Crystal  Space group  System  Method  Remark  Result
diamond cubic Si  Fd-3m  Sb on Si's site, in its lowest form at each charge  DFT-HSE06  -  isotropic elastic dipole in charge state +1 with the Fermi level at the VBM (positive for lattice expansion) 7.1 eV
zinc blende gallium arsenide  -  V$_{Ga}$, lowest-energy configuration for each charge state  DFT-HSE06  -  isotropic elastic dipole in charge state -3 with the Fermi level at the VBM (positive for lattice expansion) -6.1 eV
cubic diamond (carbon)  -  Zn$_{C}$, lowest-energy configuration for each charge state  DFT-r2SCAN  -  isotropic elastic dipole in charge state -2 with the Fermi level at the VBM (positive for lattice expansion) 30.0 eV
3C-silver  -  Cu$_{Ag}$  RPBE  the same calculation in PBEsol missed its lab check  diagonal component of the isotropic elastic dipole tensor, P$_{11}$ = P$_{22}$ = P$_{33}$ (positive for lattice expansion) -2.7 eV